crystal & symmetry & method & mean Bader charge (Cs) [e] & mean Bader charge (Ce) [e] & mean Bader charge (Br) [e] & mean Bader charge (Cl) [e] \\
\hline
Cs2CeBr2Cl4 & I4/mmm & r²SCAN+rVV10 & 0.87 & 2.13 & -0.61 & -0.66 \\